Simulation summary

Cs2MoOF5 (I4mm, No. 107), (100) facet, 12.9 Å thick film
functional: HSEsol
theoretical E_g: 3.02 eV

nickel monosilicide (Pmmn, No. 59), (100) facet, 4.4 Å thick film
functional: r²SCAN
E_surf: 1.60 J/m^2

Ba2PtCuZn6 (R-3m, No. 166), (11-20) facet, 9.9 Å thick film
functional: GGA-PBEsol
E_vac − E_F: 3.50 eV

ordered Sr0.2Ca0.8O (C2/m, No. 12), (010) facet, 3.4 Å thick film
functional: GGA-PBEsol
IP: 3.69 eV

Mg2Cd2S3Se (Amm2, No. 38)
functional: GGA-PBEsol
formation energy per atom: -0.98 eV atom⁻¹

CaNb3O6 (Immm, No. 71), zirconium incorporated on the niobium sublattice (6-fold site), 1 of 12 replaced
functional: r²SCAN
density of states within about 0.4 eV of the Fermi energy: 0.306 states/eV per atom

Hf2PdAg3 (P4mm, No. 99), neutral silver vacancy (next to 4 Ag, 5 Hf and 1 Pd), 24-atom cell, chemical potentials of the pure elements
functional: MACE-MPA-0 (machine-learned potential)
energy of formation: 1.36 eV

Sc4Au2CuGa (R-3m), (11-20) surface, 11.7 Å film
functional: HSE12s
theoretical E_g: 0.00 eV

SrRh2B2 (Fddd, No. 70)
functional: v2-sregTM
density of states within about 0.4 eV of the Fermi energy: 0.239 states/eV per atom

In4N2PAs (P1, No. 1), oxygen incorporated on the nitrogen sublattice (site 1 of 2), 1 of 8 replaced
functional: HSE
density of states within about 0.4 eV of the Fermi energy: 0.065 states/eV per atom

Co2Pt6Ni (Fmmm), neutral Co-on-Pt antisite (next to 2 Co, 2 Ni and 8 Pt), 27-atom cell, from the pure elements
functional: SevenNet-0 (machine-learned potential)
energy of formation: 0.01 eV

CsAuZnSe2 (Cmme, No. 67)
functional: GGA-PBEsol
Voigt–Reuss–Hill shear modulus: 9.69 GPa
Young's modulus E in the Hill approximation: 25.48 GPa
ν (Hill average): 0.315